DFT results

Within DFT (r2SCAN), monoclinic Na₂CuSbS₃ in No. 14 is found to have an effective electron mass at 4° to the a direction of 0.13 mₑ, an electron mass parallel to the b-axis of 1.6 mₑ and an effective mass of electrons at an angle of 4° to the normal of the ab plane of 2.1 mₑ. C14H14N4S2 in P21/c was studied in r2SCAN+rVV10, where its computed band-gap energy equals 1.88 eV. Within hybrid DFT (HSE06), rhombohedral TbBe₃P₃ in No. 148 (remark: 4f levels left out) is found to have a computed band-gap energy of 0.80 eV. Within DFT (r2SCAN), Ti7Ga3 in C2/m is found to have a 46 component of the elastic stiffness tensor in Voigt notation of 2.8 GPa. Au4Zn5Al in C2/m was studied in DFT (r2SCAN), where its bandwidth of hyperbolic dispersion equals 0.00 eV and its mean imaginary dielectric constant ε₂ due to interband transitions at wavelengths of 800 to 2500 nm equals 51. Within DFT (r2SCAN), orthorhombic Ca₂Au₃Ga₂ in No. 63 is found to have a reflectance at 450 nm of 51 %, a reflectance at 550 nm of 54 %, a reflectance at 633 nm of 59 % and a reflectance at 650 nm of 60 %. Within DFT (r2SCAN), orthorhombic YSc₂Cu in No. 71 is found to have a total magnetic moment per atom of 0.00 Bohr magnetons per atom. Within r2SCAN+rVV10, livingstonite HgSb₄S₈ is found to have a hole effective mass along b of 0.31 mₑ, a mh at 2° to [001] of 0.49 mₑ and an effective mass of holes at 2° to the bc-plane normal of 4.1 mₑ. Within DFT (r2SCAN), RhPt6Sb in P4/mmm is found to have a worst-axis resistivity scaling figure of merit ρ0 × λ of 23.2 ×10⁻¹⁶ Ω m². Fe3Co4 in R-3m was studied in DFT (r2SCAN), where its dNN(Fe–Co) equals 2.43 Å, its nearest-neighbour Co–Co distance equals 2.44 Å and its nearest-neighbour Fe–Fe distance equals 2.45 Å. Within DFT (r2SCAN), BaLa2Ti3O10 in Cmcm is found to have a splitting of the top two valence bands of 0.00 eV. Within r2SCAN+rVV10 shifted to the HSE06 gap, orthorhombic CsCeCdSe₃ in No. 63 is found to have a direct optical absorption onset E_onset at 1 μm⁻¹ of 3.77 eV, a computed absorption onset relative to the band gap of 0.66 eV, a direct optical absorption onset E_onset at 10 μm⁻¹ of 4.77 eV, a direct optical absorption coefficient α at λ = 589 nm of 0.00 per μm and a η_max of an ideal 0.5 μm thick solar cell (direct transitions only) of 0.7 %. Within DFT (r2SCAN), SrRh4Sn2 in P42/mnm is found to have a partial DOS of Sr 4d states at EF per eV and Sr atom of 0.17, a partial DOS of Rh 4d states at EF per eV and Rh atom of 0.53, a partial DOS of Sn 5s states at EF per eV and Sn atom of 0.039 and a partial DOS of Sn 5p states at EF per eV and Sn atom of 0.23. Within r2SCAN+rVV10, triclinic C₁₁H₁₀ClCuN₃O₂ in No. 2 is found to have a computed band-gap energy of 1.34 eV. Within DFT (r2SCAN), triclinic Ta₅Nb₄Au₂ in No. 2 is found to have an average volume per atom of 17.8 Å^3/atom. SrHg2 in P6/mmm was studied in DFT (r2SCAN), where its 11 component of the elastic stiffness tensor in Voigt notation equals 78.9 GPa, its 12 component of the elastic stiffness tensor in Voigt notation equals 41.5 GPa, its 13 component of the elastic stiffness tensor in Voigt notation equals 21.3 GPa, its 33 component of the elastic stiffness tensor in Voigt notation equals 38.8 GPa and its 44 component of the elastic stiffness tensor in Voigt notation equals 12.2 GPa. Within hybrid DFT (HSE06), monoclinic InTi₅S₈ in No. 12 is found to have a computed band-gap energy of 0.48 eV. Within DFT (r2SCAN), SrIrGa3 in I4mm is found to have an average volume per atom of 20.3 Å^3/atom. cubic V₆IrAl in No. 200 was studied in DFT (r2SCAN), where its partial DOS of V 3d states at EF per eV and V atom equals 0.96, its partial DOS of Ir 5d states at EF per eV and Ir atom equals 0.20 and its partial DOS of Al 3p states at EF per eV and Al atom equals 0.11. Within DFT (r2SCAN), cubic ScNi₄Bi in No. 216 is found to have a small-sphere absorption in water over the 400–700 nm range of 11 μm²/μm³ and a small-sphere absorption in water over the 700–1350 nm range of 3.0 μm²/μm³. Within DFT (r2SCAN), Mg2Hf4Zr in Cmmm is found to have an absolute value of eQV_zz/h at the zirconium nucleus of 14.7 MHz and a highest zero-field quadrupole resonance frequency of the Zr nuclei of 4.38 MHz. Within r2SCAN+U, orthorhombic CsGdCoO₃ in No. 63 is found to have an electron effective mass me* along the c direction of 0.66 mₑ and an electron effective mass me* along the a direction of 0.96 mₑ. Within DFT (r2SCAN), tetragonal Ti₂Fe₂Ir₂ZnAl in No. 115 is found to have a dNN(Ir–Al) of 2.57 Å, a dNN(Ti–Ir) of 2.57 Å, a dNN(Fe–Zn) of 2.59 Å and a dNN(Ti–Fe) of 2.59 Å. monoclinic Ag₂P₂O₇ in No. 12 was studied in hybrid DFT (HSE06), where its maximum absolute local magnetic moment on Ag (atomic-sphere integration) equals 0.55 μB.